Calculated properties

Ag₂CuPSe₄(110) surface (space group I4̄), terminated by Se over AgP, from the bulk band edges
functional: DFT-r2SCAN
electron affinity χ: 5.20 eV